Q: What does DD-PBE0 on HSE06 geometries give for a Fe_{Ti} center in anatase (TiO2) (charge 0, spin 2, about D2d symmetry, nucleus: Ti with 6 O at 1.89 to 2.01 Å, 3.78 Å from the atom with the most spin, mean of 4 alike)?
A: The spin density integrated over the atom's Voronoi cell is 0.017 electrons.

Task: estimate the RPBE-D3//r2SCAN+rVV10 result for Si2H6 adsorbed on low-cristobalite SiO2(101) with a surface Si–CH3 density of 4.9 nm⁻² (undissociated, 0.61 molecules/nm²) (remark: not checked against measurements).
Answer: E_ads (negative for stable adsorption) -0.30 eV

Task: estimate the r2SCAN-D4//ωB97X-D3(BJ) result for the Cl-loss channel forming CoCl(NH2)⁻ in DEA to gaseous CoCl2(NH2) (remark: not checked against measurements).
Answer: 0 K thermochemical threshold energy 1.17 eV

Task: estimate the LDA on r2SCAN+rVV10 geometries result for a free-standing (111) slab of cubic (Fm-3m) HfO2 with 5 cation layers (at -3% biaxial strain, bare, held to its symmetry) (remark: not checked against measurements; keeps its phase only while its symmetry is held).
Answer: E_surf (mean of both faces, relative to the equally strained crystal) 1.01 J/m², formation energy from unstrained monoclinic (P21/c) bulk 459.7 meV per cation and vacuum-level difference ΔE_vac between the two sides (absolute value) 0.00 eV

Q: What does RPBE//rev-vdW-DF2 give for NiI2/NiAl(110) with mixed Al/Ni termination (remark: the same calculation in rev-vdW-DF2 missed its lab check on binding energies)?
A: The ΔG of adsorption at 200 °C and a pressure of 10 Pa, harmonic adsorbate model is -0.91 eV, the ΔG of adsorption at 300 °C and a pressure of 10 Pa, harmonic adsorbate model is -0.63 eV and the ΔG of adsorption at 400 °C and a pressure of 10 Pa, harmonic adsorbate model is -0.36 eV.

Q: What does r2SCAN ΔSCF on r2SCAN+rVV10 geometries give for an O atom (bonded to C, and to Rh of the surface) of intact adsorbed acetic acid on bare Rh(111) slab (coverage 1.01 × 10¹⁴ cm⁻²)?
A: The binding energy of the O 1s photoemission line (zero at the Fermi level, calibrated using one measured line) is 532.18 eV.

Task: estimate the ωB97M-V//ωB97X-D3(BJ) result for the gas-phase dissociation (SiMe2OMe)2O → CH3OSi(CH3)2OSi(CH3)2OCH2 + H (parent molecule: 1,3-dimethoxytetramethyldisiloxane) (remark: not checked against measurements).
Answer: BDE at 0 K 4.05 eV

Q: What does DFT-HSE06 give for wurtzite BeO doped with 8.33% Mg on the cation sites (zero external stress, random alloy modelled by one Be44Mg4O48 SQS) (remark: not checked against measurements)?
A: The unit-cell parameter a is 2.739 Å and the c is 4.407 Å.

Q: What does PBE0-D3(BJ)//ωB97X-D3(BJ) give for bond breaking in a free InH molecule to give neutral In and H atoms (remark: not checked against measurements)?
A: The BDE at 0 K is 2.36 eV.

Task: estimate the DFT-r2SCAN result for a Ga atom (bonded to 4 O; 2.84 Å from the defect) at interstitial H (charge -1; as H on metal; nearest metals Ga at 1.6 Å, Ga at 2.1 Å, Ga at 2.8 Å, Ga at 2.8 Å and Ga at 3.5 Å) in a-Ga2O3 (remark: not checked against measurements; a learned potential made the glass; usually not the lowest form at this charge; without the cell's charged background, about 0.2 eV higher per unit of positive charge; with the core hole its sign may differ).
Answer: Ga 1s binding energy shift without final-state effects, relative to the Ga average in the defect-free film -0.14 eV and initial-state Ga 1s core-level shift (CLS) from the same atom's binding energy in the pristine structure -0.10 eV

Q: What does HSE06 on r2SCAN geometries give for a Zn atom (bonded to 4 O; 3.42 Å from the defect) at interstitial H (charge +1; as a hydroxyl; nearest metals Ga at 2.3 Å, Zn at 2.4 Å, Zn at 2.5 Å, Zn at 2.6 Å and In at 3.1 Å) in amorphous In-Ga-Zn oxide (In:Ga:Zn = 1:1:2) (remark: such values missed their lab check; a learned potential made the glass)?
A: The ⁶⁷Zn C_Q is -26.3 MHz.

Q: What does transition-state theory on r2SCAN+rVV10 give for the reaction Cl* + H* → HCl(g) (recombinative desorption) at neighbouring atoms of two dimers in one row (Si-Cl and Si-H) on otherwise H-covered Si(001)-2×1, with one Sb atom just under the site (2.36 nm² cell) (remark: this method missed its lab check on barriers; the products lie above the transition state)?
A: The base-10 logarithm of the barrier-crossing rate constant in s⁻¹ at 400 °C is -0.7, the base-10 logarithm of the barrier-crossing rate constant in s⁻¹ at 600 °C is 2.6, the base-10 logarithm of the barrier-crossing rate constant in s⁻¹ at 800 °C is 4.6 and the base-10 logarithm of the barrier-crossing rate constant in s⁻¹ at 1000 °C is 6.1.

Task: estimate the rev-vdW-DF2 result for the decomposition of surface-bound SiOH to surface-bound OH and silicon adatom on Mo(321).
Answer: TS O···Si distance (bond cleavage) 2.09 Å, imaginary frequency of the transition state (magnitude, rigid slab) 153 cm-1, total net Bader charge of the adsorbed species in the TS geometry -0.69 e and ZPE(TS) − ZPE(reactant state) -0.03 eV

Task: estimate the DFT-PBEsol result for the band of the Si-Si stretch of SiH bonded to two Cl and Si (mixed with the motion of the slab's own bonds; symmetric Si-Cl stretch of Cl bonded to Si; one mode per cell) at the reacting site after the step SiH2Cl2(g) → SiHCl2* + H* (at the two atoms of one dimer (bare Si and bare Si)) on clean Si0.5Ge0.5(001)-2×1 (2.5 nm² surface cell) (remark: not checked against measurements; the product may have lower forms).
Answer: IR intensity per cell with the field normal to the surface 4.2 km/mol

Q: What does PBE0-D3(BJ)//ωB97X-D3(BJ) give for the gas-phase dissociative electron attachment e⁻ + AlMe(NEt2) → Al(NEt2) + CH3⁻ (remark: not checked against measurements)?
A: The 0 K thermochemical threshold energy is 1.81 eV.

Task: estimate the DFT-r2SCAN result for Sc-substituted polar orthorhombic ZrO2 with Sc on 6.25% of cation sites and 1.56% of the O sites vacant to compensate it ((001) thin film under +1% biaxial strain, one quasirandom Zr30Sc2O63 supercell) (remark: not checked against measurements).
Answer: theoretical E_gap (counting any defect levels) 3.86 eV

Task: estimate the r2SCAN+rVV10 result for WCl5 adsorbed on bare Ru(0001) (coverage 0.99 per nm², intact) (remark: at best metastable, as a reacted form is lower in r2SCAN+rVV10).
Answer: length of the shortest adsorbate-to-surface W-Ru bond 2.47 Å, length of the shortest adsorbate-to-surface Cl-Ru bond 2.40 Å and largest Δr(W–Cl) upon adsorption 0.336 Å

Q: What does DFT-r2SCAN give for Mo on Ge's site in rutile GeO2 (P42/mnm) (in its lowest form at each charge) (remark: not checked against measurements)?
A: The relaxation volume ΔV_rel of the 0 charge state is 6.8 Å³.

Task: estimate the ωB97M-V without VV10//ωB97X-D3(BJ) result for gaseous SnMe2 (name: dimethyltin).
Answer: permanent dipole moment (PDM) 0.21 D

Q: What does B2GP-PLYP-D3(BJ)//ωB97X-D3(BJ) give for the gas-phase dissociative ionization e⁻ + SnMe3F → SnMe3⁺ + F + 2 e⁻ (remark: not checked against measurements)?
A: The 0 K thermochemical threshold energy is 11.59 eV.

Task: estimate the scalar-relativistic r2SCAN result for a pair of neutral Cr and Hg atoms in vacuum (lowest unrestricted SCF solution located).
Answer: net unpaired electron count at an internuclear distance of 0.7 Å 2, net unpaired electron count at an internuclear distance of 0.8 Å 2, net unpaired electron count at an internuclear distance of 0.9 Å 2, net unpaired electron count at an internuclear distance of 1 Å 2, net unpaired electron count at an internuclear distance of 1.1 Å 2 and net unpaired electron count at an internuclear distance of 1.2 Å 4

Q: What does transition-state theory on HSE06-D3(BJ)//r2SCAN+rVV10 give for the reaction O-H* + Hf(NMe2)4 → O-Hf(NMe2)3* + HNMe2 (Hf(NMe2)4 = tetrakis(dimethylamido)hafnium) at a full inhibitor layer of aniline (bound by aniline + OH* → C6H6N* + H2O; 4.5 per nm²), less one molecule per cell, on amorphous Al2O3 with 7.2 OH per nm² (1.11 nm² cell, gas at 10 Pa) (remark: not checked against measurements; from a constrained structure, not a true saddle; one patch of a glass that a learned potential made; the final products' energy is unknown; the slab has a lower form; with estimated vibrations)?
A: The log10 of the net rate per site in s⁻¹ at 150 °C, for this reaction in the absence of competing ones is -51.6, the log10 of the net rate per site in s⁻¹ at 250 °C, for this reaction in the absence of competing ones is -43.0 and the log10 of the net rate per site in s⁻¹ at 350 °C, for this reaction in the absence of competing ones is -37.1.

Q: What does r2SCAN+rVV10 give for In-substituted polar orthorhombic ZrO2 with In on 6.25% of cation sites and 1.56% of the O sites vacant to compensate it (zero pressure, single Zr30In2O63 SQS realization, uniform (no nucleation or domain walls) switching via Pbcm with through-plane O displacement past the cations) (remark: this method missed its lab check; real films switch at far lower fields)?
A: The intrinsic coercive field from the maximum slope of the switching path, forward is 16.5 MV/cm and the intrinsic E_c from the steepest slope of the path (backward) is 14.5 MV/cm.

Task: estimate the DFT-r2SCAN result for V_O + N near the interface of a-Al2O3 on a-InGaZn4O7 (at a depth of 1.0 Å in amorphous InGaZn4O7 from interface 1) (remark: one site in one model; a lower structure may be missing; not checked against measurements).
Answer: passivation reaction energy referenced to N2 molecules, with the Fermi level at mid-gap of amorphous InGaZn4O7 (negative = exothermic) 1.56 eV and passivation reaction energy with NH3 as source and 3/2 H2 as by-product, E_F at mid-gap of amorphous InGaZn4O7 (negative if exothermic) 2.55 eV

Task: estimate the r2SCAN+rVV10 result for a C_{Se} center in GeAsSe (Pnna, orthorhombic) (remark: this charge state isn't settled).
Answer: nearest-neighbour C–Ge distance, charge state +1 1.94 Å, displacement of C from the lattice site in charge state +1 1.42 Å, nearest-neighbour C–Ge distance, charge state 0 1.95 Å, displacement of C from the lattice site in charge state 0 1.27 Å, nearest-neighbour C–Ge distance, charge state -1 1.96 Å and displacement of C from the lattice site in charge state -1 1.21 Å

Q: What does LAK on r2SCAN geometries give for an In atom (neighbours O at 2.09, 2.15, 2.20, 2.28 and 2.35 Å; H at 1.97 Å; nearest metal In at 3.36 Å; 1.97 Å from the defect) at an O vacancy holding one H (charge +1; as H on metal; the missing O was bonded to 4 In; nearest metals In at 2.1 Å, In at 2.1 Å, In at 2.4 Å, In at 2.5 Å and In at 3.6 Å) in amorphous In-Zn oxide (In:Zn = 1:1) (remark: such values missed their lab check, which had only other elements; a learned potential made the glass)?
A: The ¹¹⁵In C_Q is 197 MHz and the EFG tensor asymmetry is 0.71.

Task: estimate the RPBE//rev-vdW-DF2 result for the reaction cyclo[CH(SiCl)CHCHCHCH]* → cyclo[CH(Si)CHCHCHCH]* + Cl* on Si-terminated ZrSi2(021) (axes c < a < b).
Answer: activation energy (E_a) relative to the adsorbed reactant state 0.23 eV

Task: estimate the PBEsol on rescaled r2SCAN geometries result for a freestanding 0.64-nm-thick (110)-oriented thin film of IrAl intermetallic (Pm-3m, cubic) (3 atomic planes, ordered array of 7.9 Cl adatoms per nm² on the upper surface, at 300 K, current flow in the [1-10] direction) (remark: not checked against measurements; the adsorbed atoms are so close that they probably repel and overlap).
Answer: width-normalized ballistic conductance 3.42 G₀/nm, ballistic conductance normalised to cross-sectional area 0.418 ×10¹⁵ S/m², ballistic G/A as a fraction of the bulk value 1.30, conductivity ratio σ/σ_bulk assuming equal, constant relaxation times 0.551 and ballistic conductance normalized to the clean-film value in the same crystallographic direction 0.483

Q: What does DFT-HSE06 give for extra H atom at an interstitial site near the amorphous Hf0.5Zr0.5O2/amorphous SiO2 interface (site in a-SiO2 at 1.3 Å from interface no. 1, bound to 1 O in the +1 state and to 1 Si in the -1 state) (remark: one site in one model; its depth differs with its charge; this method missed its lab check)?
A: The (+1/-1) charge transition level above the VBM of amorphous Hf0.5Zr0.5O2 is 3.75 eV, the E_C − E_t (+1/-1, a-Hf0.5Zr0.5O2) is 1.56 eV, the (+1/-1) charge transition level above the VBM of amorphous SiO2 is 4.52 eV and the E_C − E_t (+1/-1, a-SiO2) is 2.95 eV.

Q: What does B3LYP-D4/C-PCM with 12 explicit outer waters give for the [Cd(OH)(H2O)5]⁺ cation in water (octahedral structure, 2S + 1 = 1)?
A: The average Cd–O(hydroxide) bond length is 2.224 Å, the average Cd–O distance to the coordinated water molecules is 2.386 Å, the average number of hydrogen bonds donated to outer-sphere water molecules is 10 and the average number of hydrogen bonds accepted from outer-sphere water molecules is 5.5.

Q: What does DFT-r2SCAN give for a free-standing [100] NW (diameter 1.04 nm) of cobalt silicide CoSi2 (Fm-3m, cubic) (wire stoichiometry Co12Si24, 36 atoms in the 1D unit cell, temperature 300 K, axial current flow) (remark: not checked against measurements; magnetic here, unlike the bulk, perhaps spuriously)?
A: The ballistic conductance G with a rigid -0.2 eV shift of the Fermi level is 2.83 G₀, the ballistic conductance G with a rigid -0.1 eV shift of the Fermi level is 3.62 G₀, the ballistic conductance G with a rigid +0.1 eV shift of the Fermi level is 2.25 G₀ and the ballistic conductance G with a rigid +0.2 eV shift of the Fermi level is 2.56 G₀.

Q: What does RPBE on r2SCAN+rVV10 geometries give for WZ Al0.75Sc0.25N(0001) between B-terminated ZrB2(0001) plates with no voltage across them (8 cation layers thick, ordered alloy with zigzag minority-cation chains, AlB2-type ZrB2 strained to match the film, abrupt interfaces, single domain) (remark: the same calculation in HSE06 missed its lab check)?
A: The electron Schottky barrier height with polarization pointing away from the interface is 1.55 eV, the electron SBH at the interface on the head side of the polarization vector is 2.68 eV, the hole Schottky barrier height with polarization pointing away from the interface is 2.35 eV and the hole SBH at the interface on the head side of the polarization vector is 1.23 eV.